{"compound": "Gd₁₂Al₁₇Si₃O₄₅N₃", "space_group": "No. 1", "method": "DFT-r2SCAN", "formation energy from the elements [eV atom⁻¹]": -3.4}
{"compound": "CsLiNi12Sb2O18", "space_group": "C2/m", "method": "r2SCAN+U", "volume [A^3/atom]": 12}
{"compound": "ordered Sr₀.₅Ca₀.₅I₂", "space_group": "No. 19", "method": "r2SCAN+rVV10", "bulk modulus [GPa]": 23}
{"compound": "Zr₃Ru₄Bi", "space_group": "No. 229", "system": "(211) surface", "method": "r2SCAN+rVV10", "surface formation energy [J/m2]": 2.0}
{"compound": "Sr₁₀AgO₂(PO₄)₆", "space_group": "No. 147", "method": "DFT-r2SCAN", "density [g/cc]": 4.31, "E_hull (compound itself excluded from the hull) [meV per atom]": 18, "cohesive energy (E_coh) [eV atom⁻¹]": 5.68}
{"compound": "Mg₂₀Sb₁₃", "space_group": "No. 166", "method": "r2SCAN+rVV10", "volume [A^3/atom]": 29}
{"compound": "Cd2Si2SbAs3", "space_group": "P2221", "method": "r2SCAN+rVV10", "density [g/cc]": 5.18, "E_hull (compound itself excluded from the hull) [meV per atom]": 36, "cohesive energy (E_coh) [eV atom⁻¹]": 3.15}
{"compound": "Ga23Ge2As12P11", "space_group": "P3m1", "system": "(11-21) surface", "method": "DFT-r2SCAN", "surface formation energy [J/m2]": 1.0}
{"compound": "SnClF₃", "space_group": "No. 88", "method": "DFT-r2SCAN", "calculated E_gap [eV]": 2.5}
{"compound": "sodalite-type C4A3", "method": "DFT-HSE06", "net magnetization [μ_B/atom]": 0.0}
{"compound": "CuMnS₂", "space_group": "No. 62", "system": "(015) surface", "method": "DFT-r2SCAN", "surface formation energy [J/m2]": 0.5}
{"compound": "SrCe₂O₄", "space_group": "No. 63", "system": "(130) surface", "method": "DFT-r2SCAN", "WF [eV]": 2.1}